DFT results

## clean Cu(111) vs. amorphous SiO<sub>2</sub> with 4.1 OH/nm², initial uptake of dicarbonyl(cyclopentadienyl)cobalt with no inhibitor, precursor supplied at 10 Pa
transition-state theory on optB88-vdW//r²SCAN+rVV10 (no better than guessing on published processes) results
remark: r2SCAN+rVV10 missed its lab check on sticking probabilities; first steps on ideal surfaces, not a film's selectivity; one patch of a glass that a learned potential made; the limits are for a further step that takes 1 s or no time; the slab has a lower form; this approach missed its lab check on selectivity; uptake on Cu(111) may be too high; uptake on SiO2 may be too low
lower estimate of log10 of the relative uptake rate, Cu(111) vs. SiO<sub>2</sub>, at T = 150 °C: 9.2
lower estimate of log10 of the relative uptake rate, Cu(111) vs. SiO<sub>2</sub>, at T = 250 °C: 4.9
lower estimate of log10 of the relative uptake rate, Cu(111) vs. SiO<sub>2</sub>, at T = 350 °C: 3.6
upper limit of log10(R_Cu(111)/R_SiO<sub>2</sub>) for uptake at 150 °C: 14.1
upper limit of log10(R_Cu(111)/R_SiO<sub>2</sub>) for uptake at 250 °C: 12.2
upper limit of log10(R_Cu(111)/R_SiO<sub>2</sub>) for uptake at 350 °C: 10.7